First-principles data

one-shot HSE06 on r²SCAN+rVV10 orbitals and geometries predicts that a freestanding (001)-oriented Hf0.5Zr0.5O2 thin film 8 cation layers thick, cut from the ferroelectric orthorhombic Pca2_1 phase (polar axis c, Hf and Zr in alternate planes, with 2 H2O taken up on each face and 1 × (H⁺ taken off on the positive face and H⁺ added on the negative face) per 26 Å² cell) (remark: this method missed its lab check; sensitive to the arrangement of H; the k-mesh can miss a band edge) has a depth of the bulk valence band maximum below the vacuum level of the positive polar face of 6.86 eV and an IP (bulk VBM, P⁻ surface) of 6.14 eV. r²SCAN+rVV10 predicts that a free-standing (110) slab of monoclinic (P21/c) HfO2 with 8 cation layers (2×1 cell, bare) (remark: the same calculation in HSE06 missed its lab check; the k-mesh can miss a band edge) has a bulk-referenced ionization potential (average of the two surfaces) of 6.20 eV. one-shot HSE06 on r²SCAN+rVV10 orbitals and geometries predicts that a free-standing (010) slab of monoclinic (P21/c) ZrO2 with 6 cation layers (with 2 HCl taken up on each face per 27 Å² cell) (remark: this method missed its lab check; sensitive to the arrangement of H; the k-mesh can miss a band edge) has a bulk-referenced ionization potential (average of the two surfaces) of 9.26 eV. one-shot HSE06 on r²SCAN+rVV10 orbitals and geometries gives a free-standing rutile (P42/mnm) SnO2(101) slab with 6 cation layers (with 1 HF taken up on each face per 27 Å² cell) (remark: not checked against measurements; sensitive to the arrangement of H; the k-mesh can miss a band edge) an average ionization potential of the two surfaces of 9.26 eV. one-shot HSE06 on r²SCAN+rVV10 orbitals and geometries gives the 6-cation-layer unsupported (112) slab of anatase TiO2 (space group I41/amd) (with 1 × (O replaced by 2 F) on each face per 29 Å² cell) (remark: not checked against measurements; the k-mesh can miss a band edge) an average ionization potential of the two surfaces of 9.45 eV. one-shot HSE06 on r²SCAN+rVV10 orbitals and geometries predicts that a free-standing (110) film of 16 cation layers cut from zinc blende (F-43m) AlN (indexed on a 4.4 × 4.4 × 4.4 Å cell, bare) (remark: not checked against measurements; the k-mesh can miss a band edge) has an average ionization potential of the two surfaces of 6.49 eV, an E_ea averaged over the two sides of 2.49 eV and a calculated bandgap energy (counting any surface states) of 4.0 eV.